Task: estimate the DFT-r2SCAN result for H-substituted beta-Ga₂O₃ (C2/m, O-site fraction 1.67%, dopant concentration 9.5×10²⁰ cm⁻³) (periodic array of neutral dopants, site beside 3 Ga (1 of them tetrahedral), at the undoped r2SCAN lattice, site symmetry m, no spin-orbit coupling) (remark: the same calculation in HSE06 missed its lab check; another form is close in energy, and other methods may prefer it).
Answer: calculated ΔE_g on doping (host-like band edges) 0.128 eV

Task: estimate the RPBE//rev-vdW-DF2 result for Al(CH₃)₃F(ads) → Al(CH₃)₃(ads) + F(ads) on Al-terminated Al₃Ta(110) (remark: only an estimate, as no saddle converged).
Answer: forward activation barrier from the adsorbed reactant 0.63 eV

Q: What does DD-PBE0 on HSE06 geometries give for Cu incorporated on the Ti sublattice (CuTi) in anatase titanium dioxide (charge 0, spin 3/2, about C2v symmetry, nucleus: Ti with 6 O at 1.88 to 1.98 Å, 3.75 Å from the atom with the most spin, mean of 2 alike) (remark: a lower, rearranged state exists)?
A: The Voronoi atomic spin population ρ is 0.017 electrons.

Task: estimate the optB88-vdW//r2SCAN+rVV10 result for the reaction Mo(CO)6 → Mo(CO)5* + CO* at a full inhibitor layer of benzenethiol (bound by PhSH → C6H5* + S* + ½ H2; 2.0 per nm²) on clean tungsten (110) surface (1.48 nm² cell) (remark: not checked against measurements).
Answer: apparent barrier (transition state vs. separated reactants) 0.51 eV, surface reaction barrier starting from the adsorbed state 1.15 eV, TS energy on the inhibited surface relative to that on the uninhibited surface, each at its best site 5.01 eV and reaction energy from the separated reactants to the adsorbed products -1.41 eV

Q: What does B3LYP-D4/C-PCM with no outer waters give for [TiF₃(H₂O)₃]⁺ in aqueous solution (distorted octahedral, singlet)?
A: The interatomic distance between bonded titanium and fluorine atoms is 1.780 Å, the r_min(Ti–O_water) is 2.107 Å and the max. titanium–water bond length r(Ti–O_w) is 2.116 Å.

Q: What does DFT-r2SCAN give for monoclinic (P21/c) ZrO2 with Ti on 6.25% of the cation sites (clamped to the polar phase's (001) plane at +3% biaxial strain, in its own lowest orientation, one quasi-random Zr30Ti2O64 cell) (remark: not checked against measurements)?
A: The shortest axis of the pseudocubic unit cell is 5.105 Å, the intermediate pseudocubic lattice parameter is 5.204 Å and the long-axis lattice parameter of the pseudocubic cell is 5.446 Å.

Q: What does rev-vdW-DF2 give for a 6-layer stack of InSe in AbbA BccB AbbA BccB AbbA BccB stacking (sites lettered from the bottom, anions in capitals) (remark: not checked against measurements)?
A: The valence-band maximum (VBM) vs. vacuum above the slab is -5.558 eV and the E_CBM w.r.t. the vacuum above the top surface is -5.092 eV.

Q: What does r2SCAN+rVV10//rev-vdW-DF2 give for orthorhombic MoI₂ (molybdenum diiodide) [Cmce] (remark: not checked against measurements)?
A: The harmonic formation enthalpy at 298 K relative to solid Mo and gaseous I2 at 1 bar is -0.692 eV atom⁻¹.